We ran r2SCAN+rVV10 on an unsupported 8-cation-layer HfO₂ (110) slab cleaved from the monoclinic P21/c phase (surface oxygen replaced by chlorine (2 Cl per O), 1 O exchanged per side per 38 Å²) (remark: not checked against measurements) and found that its mean cation–anion bond length in cation layer 1 (numbered from the surface, average of the two faces) is 2.154 Å, its mean cation–anion bond length in cation layer 2 (numbered from the surface, average of the two faces) is 2.146 Å, its mean cation–anion bond length in cation layer 3 (numbered from the surface, average of the two faces) is 2.121 Å and its mean cation–anion bond length in cation layer 4 (numbered from the surface, average of the two faces) is 2.125 Å.
When an unsupported 8-cation-layer ZrO₂ (110) slab cleaved from the monoclinic P21/c phase (adsorbate density 5 H₂O/39 Å² on each face) is calculated with r2SCAN+rVV10 (remark: not checked against measurements), the mean cation–anion bond length in cation layer 1 (numbered from the surface, average of the two faces) is 2.138 Å, the mean cation–anion bond length in cation layer 2 (numbered from the surface, average of the two faces) is 2.143 Å, the mean cation–anion bond length in cation layer 3 (numbered from the surface, average of the two faces) is 2.145 Å and the mean cation–anion bond length in cation layer 4 (numbered from the surface, average of the two faces) is 2.145 Å.
When a free-standing (-111) film of 2 cation layers cut from monoclinic (P21/c) Hf0.5Zr0.5O2 (Hf and Zr in alternate planes, with 4 H2O taken up on each face per 44 Å² cell) is calculated with r2SCAN+rVV10 (remark: not checked against measurements), the mean cation–anion bond length in cation layer 1 (numbered from the surface, average of the two faces) is 2.141 Å.